{"formula": "anatase TiO2", "case": "Zn_Ti defect, charge -1, spin 1/2, about C2v symmetry, nucleus: Zn with 6 O at 2.01 to 2.21 Å, part of the defect, 2.21 Å from the atom with the most spin", "xc": "HSE06", "remark": "this charge is never the stable one; the isotropic part lacks core polarization", "principal ⁶⁷Zn hyperfine value (smallest in size) [MHz]": -5.31, "principal ⁶⁷Zn hyperfine value (middle in size) [MHz]": -5.32, "principal ⁶⁷Zn hyperfine value (largest in size) [MHz]": -6.97}